First-principles data

Calculations on Nb3Se [Pm-3n] with PBEsol yield a lattice parameter along the a axis of 5.097 angstrom, a calculated density of 8.969 g/cm³ and an average nearest-neighbor distance of 2.624 angstrom.
With r2SCAN, we obtain for Na2LiAg3C6 [R32, no. 155] (uniaxial strain ∥ [11-20]: +0.75%) a lattice parameter along the a axis of 7.172 angstrom, a c lattice constant of 15.87 angstrom, a calculated density of 3.141 g/cm³, an average nearest-neighbor distance of 1.749 angstrom, a minimum first-shell coordination distance d_min of Na of 2.577 angstrom and a longest Na bond length in the first coordination shell of 2.590 angstrom.
Calculations on Y2Sc3In2N7 [R3m, no. 160] ((0001)-plane biaxial strain: -3%) with HSE06 yield a lattice parameter along the a axis of 3.203 angstrom, a c lattice constant of 56.59 angstrom, a calculated density of 6.344 g/cm³, an average nearest-neighbor distance of 2.272 angstrom, a minimum first-shell coordination distance d_min of Sc of 2.230 angstrom and a longest Sc bond length in the first coordination shell of 2.259 angstrom.
Calculations on Ti3Ir2NiZnAl2 [Amm2, no. 38] with r2SCAN yield a lattice parameter along the a axis of 2.976 angstrom, a unit cell dimension b of 12.30 angstrom, a c lattice constant of 7.164 angstrom, a calculated density of 8.944 g/cm³ and an average nearest-neighbor distance of 2.543 angstrom.
Calculations on V4Mo [R-3m] (at 12 GPa) with r2SCAN yield a lattice parameter along the a axis of 4.178 angstrom, a c lattice constant of 12.89 angstrom, a calculated density of 7.663 g/cm³ and an average nearest-neighbor distance of 2.540 angstrom.
With r2SCAN, we obtain for GeSi2 [I-4m2] (-2% biaxial strain in the (001) plane) a lattice parameter along the a axis of 3.818 angstrom, a c lattice constant of 16.75 angstrom, a calculated density of 3.504 g/cm³, an average nearest-neighbor distance of 2.359 angstrom, a minimum first-shell coordination distance d_min of Ge of 2.373 angstrom and a longest Ge bond length in the first coordination shell of 2.377 angstrom.
Calculations on ordered Sn0.2Si0.8C [Imm2, no. 44] with r2SCAN yield a lattice parameter along the a axis of 3.166 angstrom, a unit cell dimension b of 15.91 angstrom, a c lattice constant of 4.490 angstrom, a calculated density of 4.274 g/cm³ and an average nearest-neighbor distance of 1.904 angstrom.
With r2SCAN, we obtain for Ba2ZrSnO6 [Fm-3m, no. 225] (4 GPa) a lattice parameter along the a axis of 8.273 angstrom, a calculated density of 6.812 g/cm³, an average nearest-neighbor distance of 2.233 angstrom, a minimum first-shell coordination distance d_min of O of 2.057 angstrom, a longest O bond length in the first coordination shell of 2.080 angstrom and a volume strain εV of -2.304 %.
Calculations on MgCd2WO6 [R3, no. 146] with r2SCAN yield a lattice parameter along the a axis of 5.423 angstrom, a c lattice constant of 13.66 angstrom, a calculated density of 7.574 g/cm³, an average nearest-neighbor distance of 1.993 angstrom, a minimum first-shell coordination distance d_min of Mg of 2.062 angstrom and a longest Mg bond length in the first coordination shell of 2.115 angstrom.
With PBEsol, we obtain for TaMoIr2 [Cmmm, no. 65] a lattice parameter along the a axis of 5.573 angstrom, a unit cell dimension b of 7.745 angstrom, a c lattice constant of 2.794 angstrom, a calculated density of 18.21 g/cm³ and an average nearest-neighbor distance of 2.765 angstrom.
With PBEsol, we obtain for BaZnIn3 [I-4m2] a lattice parameter along the a axis of 4.770 angstrom, a c lattice constant of 11.87 angstrom, a calculated density of 6.726 g/cm³ and an average nearest-neighbor distance of 3.003 angstrom.
Calculations on BeCdGeS3O [P1] (+2% biaxial strain in the (010) plane) with r2SCAN yield a lattice parameter along the a axis of 5.354 angstrom, a unit cell dimension b of 5.449 angstrom, a c lattice constant of 5.896 angstrom, a calculated density of 3.784 g/cm³, an average nearest-neighbor distance of 1.962 angstrom and a minimum first-shell coordination distance d_min of Be of 1.581 angstrom.